Formula	System	Theory	Remark	Reaction energy of the conversion [eV]
bare (110) surface of rutile GeO2	reaction Ge* + 2 BCl3(g) → [2 B in Ge's place, with 2 Cl adsorbed]* + GeCl4(g) at a top Ge atom (originally bonded to 5 O), surface area of 1.43 nm² per cell	HSE06-D3(BJ)//r2SCAN+rVV10	not checked against measurements; sensitive to the slab's thickness	-2.82
clean (111) surface of bixbyite Sc2O3	reaction Sc* + TaCl5(g) → [1 Ta in Sc's place, with 2 Cl adsorbed]* + ScCl3(g) at a top Sc atom (originally bonded to 5 O), surface area of 1.67 nm² per cell	r2SCAN+rVV10	not checked against measurements	-3.46
bare bixbyite Y2O3(111)	reaction Y* + GeCl4(g) → [1 Ge in Y's place, with 1 Cl adsorbed]* + YCl3(g) at a top Y atom (originally bonded to 5 O), 1.94 nm² cell	HSE06-D3(BJ)//r2SCAN+rVV10	not checked against measurements	-0.58